| formula | symmetry | case | theory | remark | result |
|---|---|---|---|---|---|
| MgSO4 | Cmcm | electrons | HSE06+SOC | - | S (300 K, doping 1e+18 cm⁻³) -401 μV/K; S (300 K, doping 1e+19 cm⁻³) -210 μV/K; S (300 K, doping 1e+20 cm⁻³) -67 μV/K |
| brookite titanium dioxide | Pbca | holes | HSE06+SOC | - | S (300 K, doping 1e+18 cm⁻³) 561 μV/K; S (300 K, doping 1e+19 cm⁻³) 365 μV/K; S (300 K, doping 1e+20 cm⁻³) 189 μV/K; S (300 K, doping 1e+21 cm⁻³) 118 μV/K |
| BiAs3S6 | P21/m | holes | HSE06+SOC | - | S (300 K, doping 1e+18 cm⁻³) 577 μV/K; S (300 K, doping 1e+19 cm⁻³) 380 μV/K; S (300 K, doping 1e+20 cm⁻³) 189 μV/K; S (300 K, doping 1e+21 cm⁻³) 28 μV/K |
| AgIn3Sb2Te2 | P-4m2 | electrons | r2SCAN+SOC | The undoped crystal's own electrons and holes change the coefficient by 10 μV/K or more up to 10¹⁸ per cm³ at 600 K and up to 10¹⁹ at 900 K, and the second set's often at heavier doping and lower temperature too. Those values hang on the gap, and on giving electrons and holes the same relaxation time. r2SCAN usually makes a gap too narrow. HSE06 gives these bands a gap of 0.27 eV | S (300 K, doping 1e+18 cm⁻³) -87 μV/K; S (300 K, doping 1e+19 cm⁻³) -44 μV/K |
| Ga2GeO4 | Ama2 | electrons | r2SCAN+SOC | - | S (300 K, doping 1e+18 cm⁻³) -607 μV/K; S (300 K, doping 1e+19 cm⁻³) -412 μV/K; S (300 K, doping 1e+20 cm⁻³) -235 μV/K; S (300 K, doping 1e+21 cm⁻³) -114 μV/K |
| anorthite (CAS2) | P-1 | holes | r2SCAN+SOC | The holes are so heavy that they may hop rather than move in bands, which the calculation assumes | S (300 K, doping 1e+18 cm⁻³) 737 μV/K; S (300 K, doping 1e+19 cm⁻³) 539 μV/K; S (300 K, doping 1e+20 cm⁻³) 341 μV/K; S (300 K, doping 1e+21 cm⁻³) 150 μV/K |
| iridarsenite (iridium diarsenide) | - | electrons | r2SCAN+SOC | The undoped crystal's own electrons and holes change the coefficient by 10 μV/K or more up to 10¹⁹ per cm³ at 900 K, and the second set's often at heavier doping and lower temperature too. Those values hang on the gap, and on giving electrons and holes the same relaxation time. r2SCAN usually makes a gap too narrow. HSE06 gives these bands a gap of 1.28 eV | S (300 K, doping 1e+18 cm⁻³) -520 μV/K; S (300 K, doping 1e+19 cm⁻³) -324 μV/K; S (300 K, doping 1e+20 cm⁻³) -149 μV/K; S (300 K, doping 1e+21 cm⁻³) -84 μV/K |
| potassium tetraperoxoniobate | I-42m | holes | HSE06+SOC | The holes are so heavy that they may hop rather than move in bands, which the calculation assumes | S (300 K, doping 1e+18 cm⁻³) 735 μV/K; S (300 K, doping 1e+19 cm⁻³) 537 μV/K; S (300 K, doping 1e+20 cm⁻³) 340 μV/K; S (300 K, doping 1e+21 cm⁻³) 150 μV/K |
| strontium tetraphosphate | P-1 | holes | HSE06+SOC | The holes are so heavy that they may hop rather than move in bands, which the calculation assumes | S (300 K, doping 1e+18 cm⁻³) 716 μV/K; S (300 K, doping 1e+19 cm⁻³) 517 μV/K; S (300 K, doping 1e+20 cm⁻³) 317 μV/K; S (300 K, doping 1e+21 cm⁻³) 104 μV/K |
| lithium arsenide | P63/mmc | holes | HSE06+SOC | - | S (300 K, doping 1e+18 cm⁻³) 442 μV/K; S (300 K, doping 1e+19 cm⁻³) 252 μV/K; S (300 K, doping 1e+20 cm⁻³) 109 μV/K; S (300 K, doping 1e+21 cm⁻³) 44 μV/K |
| CaBiO3 | R3 | holes | r2SCAN+SOC | The holes are so heavy that they may hop rather than move in bands, which the calculation assumes | S (300 K, doping 1e+18 cm⁻³) 749 μV/K; S (300 K, doping 1e+19 cm⁻³) 551 μV/K; S (300 K, doping 1e+20 cm⁻³) 354 μV/K; S (300 K, doping 1e+21 cm⁻³) 166 μV/K |
| CuAu2InO6 | C2/c | electrons | r2SCAN+SOC | The undoped crystal's own electrons and holes change the coefficient by 10 μV/K or more up to 10¹⁸ per cm³ at 600 K and up to 10²⁰ at 900 K, and the second set's often at heavier doping and lower temperature too. Those values hang on the gap, and on giving electrons and holes the same relaxation time. r2SCAN usually makes a gap too narrow. HSE06 gives these bands a gap of 1.81 eV | S (300 K, doping 1e+18 cm⁻³) -677 μV/K; S (300 K, doping 1e+19 cm⁻³) -479 μV/K; S (300 K, doping 1e+20 cm⁻³) -281 μV/K; S (300 K, doping 1e+21 cm⁻³) -88 μV/K |
| rutile magnesium fluoride | - | electrons | HSE06+SOC | - | S (300 K, doping 1e+18 cm⁻³) -412 μV/K; S (300 K, doping 1e+19 cm⁻³) -221 μV/K; S (300 K, doping 1e+20 cm⁻³) -72 μV/K |
| ZnInAlO4 | Cmcm | electrons | HSE06+SOC | - | S (300 K, doping 1e+18 cm⁻³) -336 μV/K; S (300 K, doping 1e+19 cm⁻³) -154 μV/K; S (300 K, doping 1e+20 cm⁻³) -42 μV/K |
| Nb2Co2GaBi | I-42d | holes | HSE06+SOC | - | S (300 K, doping 1e+18 cm⁻³) 495 μV/K; S (300 K, doping 1e+19 cm⁻³) 306 μV/K; S (300 K, doping 1e+20 cm⁻³) 167 μV/K; S (300 K, doping 1e+21 cm⁻³) 106 μV/K |
| Ba4Zr3O10 | I4/mmm | holes | HSE06+SOC | - | S (300 K, doping 1e+18 cm⁻³) 735 μV/K; S (300 K, doping 1e+19 cm⁻³) 536 μV/K; S (300 K, doping 1e+20 cm⁻³) 340 μV/K; S (300 K, doping 1e+21 cm⁻³) 150 μV/K |